Calculated properties

With r2SCAN+rVV10, we obtain for the reaction Hf(NMe2)4 → Hf(NMe2)3* + NMe2* (Hf(NMe2)4 = tetrakis(dimethylamido)hafnium) at a full inhibitor layer of butanoic acid (bound by nPrCOOH → C4H7O2* + ½ H2; 6.1 per nm²), less one molecule per cell, on clean Cu(111) surface (1.48 nm² cell) (remark: a surface atom is drawn up, over an unknown barrier; an unconfirmed saddle; the inhibitors move aside, over an unknown barrier) a reacting Hf···N separation at the transition state of 2.97 angstrom and a reacting N···Cu separation at the transition state of 1.91 angstrom.